First-principles data

Formula  Space group  Method  B_0 [GPa]
hexagonal Hf6NiSb2  P-62m  DFT-r2SCAN  133
tetragonal CePd5Ag2  I4/mmm  r²SCAN+rVV10  148
tetragonal Mg4MnTe5  I-4  r²SCAN+rVV10  39
orthorhombic Zr4Al2S  Amm2  r²SCAN+rVV10  115
orthorhombic RbPbAsO4  Pnma  r²SCAN+rVV10  32
rhombohedral Sc2Mg3Ag3  R3m  DFT-r2SCAN  69
Sn6Se5  C2/m  r²SCAN+rVV10  37
monoclinic Co5Ni3Al18  Cm  DFT-r2SCAN  140
trigonal Y3Bi2Te  P-3m1  r²SCAN+rVV10  62
tetragonal Cu2InGaTe4  I-4  DFT-r2SCAN  52
tetragonal Nb4CuSi  P4/mcc  DFT-r2SCAN  193
tetragonal Ba4SnSb  I41/amd  r²SCAN+rVV10  24
Cd2SbBr  I-42d  DFT-r2SCAN  28
Hf3GaC2  P63/mmc  DFT-r2SCAN  170
triclinic Sr5Bi3O12  P-1  DFT-r2SCAN  112
Na8Cd  I4/mmm  r²SCAN+rVV10  10